DFT results

We ran PBE on CoCu (#187) and found that its net magnetization is 0.80 μ_B/atom.